DFT results

| Compound | Space group | System | experiment | Functional | Remark | Result |
|---|---|---|---|---|---|---|
| ST12 Si | - | - | Si (phase not stated): band gap 1.12 eV (indirect, intrinsic) | HSE06 | - | calculated bandgap 1.70 eV |
| NbMoN2 | P63/mmc, hexagonal | - | - | TM | - | formation energy -0.88 eV/atom |
| YLuTa2S8 | P2/m, monoclinic | (2+2) SL | - | HSE06+D3 | - | calculated bandgap 0.95 eV |
| wurtzite-derived Zn2PN3 | - | - | - | PET-OMat-S (machine-learned potential) | - | volume 10.8 Å³ per atom |
| CePt4 | I4/mmm, tetragonal | - | - | SevenNet-l3i5 (machine-learned potential) | - | compression modulus 168 GPa |
| PdAu4 | Immm, orthorhombic | - | - | HSE06 | doubtful: it includes the strain energy of another functional's geometry | formation energy -0.08 eV/atom |
| Hf4RuRh3 | Amm2 | - | - | LDA | - | N(E) within ~0.4 eV of EF 0.455 states/eV per atom |
| Hf2HgN | P63/mmc, hexagonal | - | - | HSE06 | - | formation energy -1.04 eV/atom |